Calculated properties

| compound | symmetry | case | functional | remark | result |
|---|---|---|---|---|---|
| KLaNBr | R3m | - | GGA-PBEsol | - | electron effective mass m* 0.43 m_0 |
| Ge2NBr | Pmn21 | same cell size and shape as Ge2NCl | GGA-PBE | - | electron effective mass m* 0.33 m_0 |
| HfGe2TiO8 | Pmm2 | ε_[010] = +2%, uniaxial | PBE+D3(BJ) | - | volume per atom 11 Å3/atom |
| PbSn4S5 | I4/mmm | - | optB88-vdW | - | lowest zone-center optical phonon frequency (negative if imaginary) -75.40 cm⁻¹ |
| NaLiI6O16 | P-4 | -1.6% biaxial strain in the (100) plane | GGA-PBE | doubtful: the cells may differ in a second way, such as a distortion that only some of them made, so their differences needn't come from the stated change | electron effective mass m* 1.32 m_0 |
| HgZnSe2 | P3m1 | - | Stillinger-Weber (force field) | - | volume per atom 25 Å3/atom |
| Bi8Se9 | R-3m | same cell size and shape as Bi8Te9 | r2SCAN+D3(BJ) | - | electronic DOS in a window of about ±0.4 eV centered on the Fermi energy 0.107 states/eV per atom |
| GaB3N2P2 | Pmm2 | 4 GPa | GLLB-SC | - | electron effective mass m* 0.45 m_0 |